formula  system  theory  remark  log10 of the uptake rate on oxidised Cu over that on SiO2 (250 °C)  log10 of the uptake rate on oxidised Cu over that on SiO2 (400 °C)  log10 of the uptake rate on oxidised Cu over that on SiO2 (550 °C)
Cu with native oxide, represented by Cu2O(100) bearing 5.6 bridging OH/nm², compared to a-SiO2 bearing 4.1 OH/nm²  initial uptake of MoOF4 with no inhibitor, precursor pressure at the surface 10 Pa  transition-state theory on HSE06-D3(BJ)//r²SCAN+rVV10 (no better than guessing on published processes)  r2SCAN+rVV10 missed its lab check on sticking probabilities; first steps on ideal surfaces, not a film's selectivity; one patch of a glass that a learned potential made; the slab has a lower form; this approach missed its lab check on selectivity  0.2  1.0  1.6